Calculations on the (001) facet of SiSn (No. 69) (11.0-Å-thick slab passivated with hydrogen) with r²SCAN+SOC yield an EA of 4.02 eV.
Calculations on the (010) surface of K2BaCd2Te4 (C2/m) (4.6 Å film) with r2SCAN yield an EA of 2.43 eV.
With LDA, we obtain for the (100) facet of Ag2GeTe3 (No. 44) (d_slab = 8.9 Å) an EA of 4.69 eV.
Calculations on the (110) facet of rock salt barium polonide (d_slab = 5.0 Å) with SCAN+rVV10 yield an EA of 2.12 eV.
Calculations on the (11-20) facet of In4P3As (No. 160) (d_slab = 10.5 Å) with PBEsol+D3(BJ) yield an EA of 4.00 eV.
Calculations on the (010) facet of AgCd2GaSe4 (No. 8) (d_slab = 4.2 Å) with HSE03 yield an EA of 3.61 eV.
With PBEsol, we obtain for the (11-20) facet of Pb2CdSnSe4 (No. 160) (d_slab = 10.5 Å) an EA of 4.16 eV.
Calculations on a (001) thin film of RbAgS3 (about 10 Å thick, orientation given in the ordered crystal's axes, with tellurium in place of the outermost sulfur) with LDA yield an EA of 3.65 eV.
Calculations on the (100) surface of BaI4 (P-1) (11.5 Å film) with HSE12 yield an EA of 4.31 eV.
With HISS, we obtain for the (100) facet of LaSeCl (No. 62) (d_slab = 11.3 Å) an EA of 4.18 eV.
Calculations on a two-dimensional structure of LiAlP2S6 with PBEsol+D3(BJ) yield an EA of 3.66 eV.
With HSE03, we obtain for the (010) facet of Sc4STe5 (No. 12) (d_slab = 7.8 Å) an EA of 4.36 eV.
Calculations on a two-dimensional structure of SnSeS with LDA yield an EA of 5.51 eV.
Calculations on the (100) surface of Ba2InO3Br (P4/nmm) (8.5 Å film) with PBEsol yield an EA of 3.41 eV.
With HISS+SOC, we obtain for the (010) facet of InGa4NAs4 (No. 8) (d_slab = 7.8 Å) an EA of 3.65 eV.
With HSE06, we obtain for a neutral nitrogen monovacancy in a sheet of CuC3NH4I (40-atom supercell) (remark: doubtful) an EA of 4.59 eV.